Computed values

Formula & System & Theory & Remark & Result \\
\hline
α-cristobalite SiO2(101) slab carrying 4.9 NH2 per nm² of surface & C atom (in C6H18N3Zr; bonded to 3 H and N; one of 6 alike) of the adsorbed product of the step N-H* + Zr(NMe2)4 → N-Zr(NMe2)3* + HNMe2, adsorbate coverage of 0.61 per nm² & PBEsol ΔSCF on r²SCAN+rVV10 geometries & not checked against measurements; one of several forms of this termination; the surface is metastable, as it has a lower form; the product may have lower forms & C 1s core-level binding-energy shift relative to C bonded to 3 H and N in gaseous Zr(NMe2)4, averaged over 8 such atoms -1.17 eV \\
hydroxylated (-111) surface of monoclinic HfO2 with 2.3 terminal and 2.3 bridging OH groups per nm² & C atom (in COS; bonded to O and S, and to O of the surface) of reacted COS (turned into CHO2S (with OH from the slab, on Hf)), adsorbate coverage of 0.76 per nm² & PBEsol ΔSCF on r²SCAN+rVV10 geometries & not checked against measurements; other products may be lower; less sure, as electrons probably drifted into a level that the hole pulls down & ΔBE(C 1s) vs. C bonded to O and S in COS(g) -1.25 eV \\
Si(100)-(2×1), with one H on each dimer atom & C atom (in C12H30HfN3; bonded to 2 H, N and C; one of 6 alike) of the adsorbed product of the step Si-H* + Hf(NEt2)4 → Si-Hf(NEt2)3* + HNEt2, coverage 0.85 per nm² & PBEsol ΔSCF on r²SCAN+rVV10 geometries & not checked against measurements; the product may have lower forms & core-level C 1s binding-energy shift (relative to C bonded to 2 H, N and C in gaseous Hf(NEt2)4, a mean over 8 such atoms) 0.08 eV \\
amorphous Al2O3 with 7.2 OH per nm² & C atom (in a molecule with no bond to the surface; bonded to 3 H and C; one of 3 alike) of intact adsorbed (2,4-dimethylpentadienyl)(ethylcyclopentadienyl)ruthenium, coverage 0.90 per nm² & PBEsol ΔSCF on r²SCAN+rVV10 geometries & not checked against measurements; one small patch, and a learned potential made the glass; the surface is metastable, as it has a lower form & core-level C 1s binding-energy shift (relative to C bonded to 3 H and C in gaseous Ru(EtCp)(dmpd), C-C 1.50 Å) -0.54 eV \\